Calculated properties

When C₄H₁₂F₆N₂Si [No. 15] is calculated with r²SCAN+rVV10, the electron effective mass is 1.10 electron masses.

We ran r2SCAN on FrIF2 [R-3m] and found that its electron effective mass is 0.86 electron masses.

When Cs2TlYBr6 [P21/c] is calculated with r²SCAN+rVV10, the electron effective mass is 0.94 electron masses.

We ran r²SCAN+U on ferrous hydroxychloride (Fe₂(OH)₃Cl) [No. 14] and found that its electron effective mass is 0.44 electron masses.

When CdIn₂Br₄ [No. 55] is calculated with r²SCAN+rVV10, the electron effective mass is 0.57 electron masses.

We ran r2SCAN on CsLi₆TaO₆ [No. 166] and found that its electron effective mass is 2.20 electron masses.

We ran r²SCAN+rVV10 on Cs₂FeTe₂ [No. 72] and found that its electron effective mass is 11.00 electron masses.

When C13H17NO3SSe2 [P-1] is calculated with r²SCAN+rVV10, the electron effective mass is 1.20 electron masses.

When KLi₂VS₄ [No. 40] is calculated with r²SCAN+rVV10, the electron effective mass is 3.10 electron masses.

When NaLi₂AsBr₆ [No. 146] is calculated with r²SCAN+rVV10, the electron effective mass is 3.90 electron masses.

When MgAmSi₂O₆ [No. 15] is calculated with r2SCAN, the electron effective mass is 0.41 electron masses.

When LiAgPdBr₆ [No. 163] is calculated with r²SCAN+rVV10, the electron effective mass is 1.30 electron masses.

We ran r²SCAN+rVV10 on Sb₂AsSe₂ [No. 12] and found that its electron effective mass is 0.19 electron masses.

When Cs₂PuI₂Cl₄ [No. 139] is calculated with r²SCAN+rVV10, the electron effective mass is 5.80 electron masses.

When MnHfSb₂O₈ [No. 65] is calculated with r²SCAN+U, the electron effective mass is 0.38 electron masses.

We ran r²SCAN+rVV10 on CsRbSb₂Se₄ [No. 5] and found that its electron effective mass is 0.65 electron masses.